Sr2Cu2ZnO2S2 (I4/mmm) by MACE-MPA-0 (machine-learned potential) → formation energy -1.50 eV per atom
PdAu2Zn2 (R-3m) by DFT (r2SCAN) → formation energy -0.33 eV per atom
BiBrMgS2 (C2/m) by hybrid DFT (HSE06) → formation energy -1.03 eV per atom
Cd2MgSeTe2 (Imm2) by revTPSS (remark: doubtful: it includes the strain energy of another functional's geometry) → formation energy -0.63 eV per atom
HS2Sb (C2/m) by HSE06+D3(BJ) → formation energy -0.30 eV per atom
O8Pb2SiSn (Immm) by DFT (r2SCAN) → formation energy -1.57 eV per atom
GaSnYZn (Pmmm) by MACE-MPA-0 (machine-learned potential) → formation energy -0.46 eV per atom
CdO5Sr4 (I4/mmm) by DFT (PBEsol) → formation energy -2.45 eV per atom
GdO2Rb (R-3m) by hybrid DFT (HSE06) → formation energy -2.44 eV per atom
Ru6AlSi (P4/mmm) by PET-OMat-S (machine-learned potential) → formation energy 0.02 eV per atom
ordered Hg0.2Zn0.8Te (R3m) by AM05 (remark: doubtful: it includes the strain energy of another functional's geometry) → formation energy -0.35 eV per atom
CoCuGa2Ir2Ti2 (P-4m2) by DFT-LDA (remark: doubtful: it includes the strain energy of another functional's geometry) → formation energy -0.59 eV per atom
Ag2HPS4 (P1) by DFT (PBEsol) → formation energy -0.19 eV per atom
ZnNiP (I4/mmm) by DFT-LDA → formation energy -0.41 eV per atom
ZrRh2Ag (P4/mmm) by RPA@r²SCAN → formation energy -0.51 eV per atom
ZrNb2Pd3Zn6 (Imm2) by DFT (PBEsol) → formation energy -0.29 eV per atom
AuGaZr (F-43m) by DFT-LDA → formation energy -0.65 eV per atom
Ag2Cu3Ir (P-3m1) by OFR2 → formation energy 0.12 eV per atom
GeV7 (Pm-3) by DFT (PBEsol) → formation energy -0.21 eV per atom
K2NaNbO8 (I-42m) by AM05 → formation energy -1.53 eV per atom
ZrNbVN3 (P-3m1) by optB86b-vdW → formation energy -1.39 eV per atom
AsHgI3Zn2 (Pm) by hybrid DFT (HSE06) → formation energy -0.54 eV per atom
Nb3Se2Te4 (P3m1) by DFT (r2SCAN) (remark: doubtful: it includes the strain energy of another functional's geometry) → formation energy -0.65 eV per atom
TlHgInCl6 (P312) by hybrid DFT (HSE06) → formation energy -1.05 eV per atom